InTeS (space group #14), (001) face, 13.2 Å slab by r²SCAN -> mean nearest-neighbour distance 2.576 Å, distance between the top and bottom atomic planes of the slab 11.94 Å, shortest interatomic contact 2.414 Å
ZnSe (space group #160), (11-20) face, 6.0 Å slab by r²SCAN -> γ$_{surf}$ 0.43 J/m²; vs lab value: ZnSe (F-43m): surface energy = 0.6 J/m² ((110) face, fracture energy, fracture experiments)
AlCu$_{2}$TeSe$_{2}$ (space group #36), (100) face, 5.9 Å slab by r²SCAN -> mean nearest-neighbour distance 2.359 Å, distance between the top and bottom atomic planes of the slab 4.230 Å, shortest interatomic contact 2.311 Å
AuTi$_{6}$As$_{2}$ (space group #189), (10-10) face, 18.2 Å slab by PBEsol -> electronic DOS in a window of about ±0.2 eV centered on the Fermi energy 1.067 states/eV per atom
SnZnTe2 (space group P63mc) by PET-OMAD-S+D3(BJ) (machine-learned potential) (remark: without LO-TO splitting) -> highest-frequency Γ mode without LO–TO splitting 213 cm^-1
Cd$_{4}$MgSe$_{5}$ (space group #82) by BEEF-vdW -> m$_{e}$* 0.10 mₑ
RuCoCu2Al4 (space group P4mm), Cd substituting for Al (next to 6 Al, 4 Co and 4 Cu), 1 in 16 by MACE-MPA-0 (machine-learned potential) -> energy of substitution 1.54 eV
Pb$_{7}$S$_{5}$Se$_{2}$ (space group #2), (110) face, 8.2 Å slab by LAK -> IP 4.93 eV
MnV$_{10}$ (space group #12) by HISS -> calculated bandgap 0.00 eV
NiHfGe (space group #216), (110) face, 6.1 Å slab by PBEsol -> γ$_{surf}$ 2.40 J/m²
TiS (space group #187), point defect O$_{S}$, site fraction 1/18 by r²SCAN (remark: doubtful) -> energy of substitution -0.69 eV
MgCs$_{2}$Si (space group #63) by PBEsol -> bulk modulus 13 GPa